First-principles data

r2SCAN predicts that cubic NiTaSi (space group #216) (biaxial ε_∥ = +2%, (001) plane) has a density of states N(E) averaged over approximately E_F ± 0.2 eV of 0.705 states/eV per atom, a Fermi-surface average of v_F of 3.895 10⁵ m/s, a Drude plasma energy ħω_p averaged over directions of 4.634 eV, an intraband plasma energy for polarisation parallel to the basal plane of 4.590 eV, a free-carrier plasma energy in the c direction of 4.723 eV and an orientationally averaged ρλ figure of merit of 9.656 10⁻¹⁶ Ω m².
HISS+SOC predicts that monoclinic ReMo2SSe5 (space group #8) has a density of states N(E) averaged over approximately E_F ± 0.2 eV of 0.405 states/eV per atom.